DFT results

Co2NiPd (P4/nmm) by GAM -> electronic density of states near the Fermi level (within about 0.2 eV) 1.094 states/eV per atom, spin polarization near the Fermi level -73.35 %, largest local spin magnetic moment μ_spin 1.970 μ_B
hexagonal ZnPd3 (P63/mmc), fixed MnPd3 cell by LDA -> electronic density of states near the Fermi level (within about 0.2 eV) 1.115 states/eV per atom
Ti3NbC2N2 (R-3m) by r2SCAN -> electronic density of states near the Fermi level (within about 0.2 eV) 0.367 states/eV per atom
orthorhombic CoAgInSb (Pmn21), fixed CoNiInSb cell by r2SCAN -> electronic density of states near the Fermi level (within about 0.2 eV) 0.416 states/eV per atom
cubic TiPtNiGa (F-43m) by AM05 -> electronic density of states near the Fermi level (within about 0.2 eV) 0.809 states/eV per atom, average vF 2.851 10⁵ m/s
tetragonal Pd6AuCu (P4/mmm), +2.4% uniaxial strain parallel to [001] by LDA -> electronic density of states near the Fermi level (within about 0.2 eV) 1.070 states/eV per atom
tetragonal VZnGa2 (I-4m2) by LAK -> electronic density of states near the Fermi level (within about 0.2 eV) 0.425 states/eV per atom, average vF 4.308 10⁵ m/s
tetragonal YRh2B2C (I4/mmm), under an applied pressure of 5 GPa by r²SCAN+SOC -> electronic density of states near the Fermi level (within about 0.2 eV) 0.316 states/eV per atom
rhombohedral SnSTe (R-3m) by rev-vdW-DF2 -> electronic density of states near the Fermi level (within about 0.2 eV) 0.436 states/eV per atom
tetragonal Ba2In2P2O (I4/mmm) by PBEsol -> electronic density of states near the Fermi level (within about 0.2 eV) 0.487 states/eV per atom
TaNbPdS6 (Cm) by LDA -> electronic density of states near the Fermi level (within about 0.2 eV) 0.166 states/eV per atom
tetragonal ThCr2Ge2 (I4/mmm), under an applied pressure of 5 GPa by PBEsol -> electronic density of states near the Fermi level (within about 0.2 eV) 0.757 states/eV per atom, largest local spin magnetic moment μ_spin 2.158 μ_B
tetragonal Ti2InAl (P4/mmm), +1.6% biaxial strain in (100), no Poisson relaxation by r²SCAN+SOC -> electronic density of states near the Fermi level (within about 0.2 eV) 0.757 states/eV per atom, average vF 3.355 10⁵ m/s, ΔE vs. the undeformed cell 7.381 meV/atom, mean in-plane stress (negative in compression) 4.049 GPa
tetragonal Sc5Bi4Se (I4/mmm) by r2SCAN -> electronic density of states near the Fermi level (within about 0.2 eV) 0.285 states/eV per atom
B19 WIr (Pmma), +1.2% uniaxial strain parallel to [001] by OFR2 -> electronic density of states near the Fermi level (within about 0.2 eV) 0.654 states/eV per atom
cubic Ni7Ge (Fm-3m) by SCAN+rVV10 -> electronic density of states near the Fermi level (within about 0.2 eV) 0.661 states/eV per atom, spin polarization near the Fermi level -53.19 %, largest local spin magnetic moment μ_spin 0.816 μ_B
L10 AuCu (P4/mmm) by WC -> electronic density of states near the Fermi level (within about 0.2 eV) 0.304 states/eV per atom
monoclinic Ca2PdRh3Ge2P2 (C2) by HSE06 -> electronic density of states near the Fermi level (within about 0.2 eV) 0.354 states/eV per atom
Zr4SnC2Se (P-6m2), -0.75% biaxial strain in the (0001) plane by r2SCAN -> electronic density of states near the Fermi level (within about 0.2 eV) 0.344 states/eV per atom, ΔE vs. the undeformed cell 1.674 meV/atom, mean in-plane stress (negative in compression) -2.077 GPa
ZrPdSi (P-62m) by PBEsol -> electronic density of states near the Fermi level (within about 0.2 eV) 0.437 states/eV per atom
hexagonal UReB3 (P63/mmc), uniaxially strained by +2.4% along [11-20], zero transverse strain by r2SCAN -> electronic density of states near the Fermi level (within about 0.2 eV) 0.713 states/eV per atom, ΔE vs. the undeformed cell 11.26 meV/atom, uniaxial stress (tension positive) 12.68 GPa
cubic YReNi4 (F-43m) by PBEsol -> electronic density of states near the Fermi level (within about 0.2 eV) 1.249 states/eV per atom, spin polarization near the Fermi level -0.69 %, largest local spin magnetic moment μ_spin 1.357 μ_B
orthorhombic Mg2ScIn3 (Cmmm) by PBEsol -> electronic density of states near the Fermi level (within about 0.2 eV) 0.455 states/eV per atom
tetragonal ZrAu4 (I4/m), (001) in-plane biaxial strain of -1% by LDA -> electronic density of states near the Fermi level (within about 0.2 eV) 0.393 states/eV per atom
Zn7Cu (Fmmm) by r²SCAN+D3(BJ) (remark: doubtful: the k-mesh, or the interpolation on it, may be too coarse) -> electronic density of states near the Fermi level (within about 0.2 eV) 0.288 states/eV per atom
cubic Mg2Sc6O (Fm-3m), under an applied pressure of 6 GPa by MS-B86bl -> electronic density of states near the Fermi level (within about 0.2 eV) 0.935 states/eV per atom
NiSiP2 (P-4m2), -0.5% biaxial strain in the (001) plane by r2SCAN -> electronic density of states near the Fermi level (within about 0.2 eV) 0.375 states/eV per atom, average vF 5.180 10⁵ m/s, ΔE vs. the undeformed cell 0.327 meV/atom, mean in-plane stress (negative in compression) -0.724 GPa
MnFePt3Ni3 (C2/m) by LDA -> electronic density of states near the Fermi level (within about 0.2 eV) 0.895 states/eV per atom, spin polarization near the Fermi level -20.99 %, largest local spin magnetic moment μ_spin 3.215 μ_B
trigonal Sn6Pb2O (P-3m1) by HLE17 -> electronic density of states near the Fermi level (within about 0.2 eV) 0.579 states/eV per atom
monoclinic Cu4NiSn (C2) by r2SCAN -> electronic density of states near the Fermi level (within about 0.2 eV) 0.376 states/eV per atom
orthorhombic Rh3NiAl6 (Amm2), under an applied pressure of 4 GPa by PBEsol -> electronic density of states near the Fermi level (within about 0.2 eV) 0.439 states/eV per atom
cubic TiIrCoAl (F-43m) by PBEsol+SOC -> electronic density of states near the Fermi level (within about 0.2 eV) 0.389 states/eV per atom, largest local spin magnetic moment μ_spin 0.936 μ_B, largest single-atom μ_orb (magnitude) 0.013 μ_B